Simulation summary

SnIn2Te (I-42d), start: HSE06 | G0W0 from HSE06 with spin-orbit coupling | margin of the class by G0W0: 0.17 eV | inversion energy by G0W0 (negative if inverted): 0.17 eV
ordered In0.75Ga0.25Sb (I-42m), start: HSE06 | G0W0 from HSE06 with spin-orbit coupling | margin of the class by G0W0: 0.20 eV | inversion energy by G0W0 (negative if inverted): 0.20 eV